Calculated properties

Within HSE06 ΔSCF on r²SCAN geometries, vanadium (V, which isn't a vacancy) on Ti's site in rutile TiO2 (P42/mnm) (charge +1, atom: Ti with 6 O at 1.88 to 2.13 Å, 3.5 Å from the defect) (remark: such values missed their lab check, which had only other elements) is found to have a Ti 2p core-level shift (CLS) referenced to the ideal bulk crystal of -0.08 eV.
Li on Mg's site next to Ti on Mg's site in MgO (Fm-3m) (charge +1, atom: Ti with 6 O at 1.93 to 2.06 Å, part of the defect) was studied in PBEsol ΔSCF on r²SCAN geometries (remark: such values missed their lab check, which had only other elements), where its Ti 2p core-level binding energy shift relative to substitutional Ti on the Mg site in charge state +2 equals -0.46 eV.
Ti in an interstitial position in 4H-carborundum (4H polytype, charge +4, atom: Ti with 6 C at 1.97 to 2.44 Å and 6 Si at 2.33 to 2.48 Å, part of the defect) was studied in PBEsol ΔSCF on r²SCAN geometries (remark: such values missed their lab check, which had only other elements; less sure, as charge may have moved towards the hole), where its Ti 2p core-level binding energy shift relative to substitutional Ti on the Si site in charge state 0 equals 1.66 eV.
Within LAK ΔSCF on r²SCAN geometries, a Ti atom (bonded to 5 N at 1.99 to 2.17 Å and 1 Cl at 2.69 Å; bonded to the added Cl; in the electrode's outer plane against the amorphous HfO2) at Cl on O's site (2.4 Å into the amorphous HfO2 from the electrode's outer plane) in a stack of metal-insulator-metal stack of amorphous HfO2 and amorphous SiO2 with TiN(001) electrodes (oxygen excess of 1.7 nm⁻²) (remark: atoms' shifts narrowly missed their lab check; one small model of the interface; the stack has a lower, rebuilt form; includes a wider rearrangement of the stack) is found to have a Ti 2p binding energy shift with respect to the same atom without the defect of -0.36 eV.
Within PBEsol ΔSCF on r²SCAN geometries, the Sc-Ti pair (Sc_{Hf}–Ti_{Hf}) in monoclinic hafnium(IV) oxide (P21/c) (charge -1, atom: Ti with 7 O at 1.83 to 2.34 Å, part of the defect) (remark: such values missed their lab check, which had only other elements) is found to have a Ti 2p core-level binding energy shift relative to substitutional Ti on the Hf site in charge state 0 of -0.29 eV.
A Ti atom (bonded to 6 N at 1.77 to 2.42 Å; bonded to the added N; 0.3 Å outside the electrode's outer plane) at N on O's site (2.0 Å into the amorphous Ta2O5 from the electrode's outer plane) in a stack of TiN(001)/a-Ta2O5/TiN(001) stack with 5.2 extra O atoms per nm² was studied in LAK ΔSCF on r²SCAN geometries (remark: atoms' shifts narrowly missed their lab check; one small model of the interface), where its Ti 2p binding energy shift with respect to the same atom without the defect equals -0.56 eV.